When a-SiMgOxNy (Si:Mg = 91:9, O:N = 86:14) is calculated with r²SCAN with HSE06's shift (remark: a learned potential made the glass), the calculated Tauc gap is 5.989 eV and the refractive index (633 nm) is 1.544.

When a-SiAlOxNy (Si:Al = 71:29, O:N = 67:33) is calculated with r²SCAN with HSE06's shift (remark: a learned potential made the glass), the calculated Tauc gap is 5.400 eV and the refractive index (633 nm) is 1.697.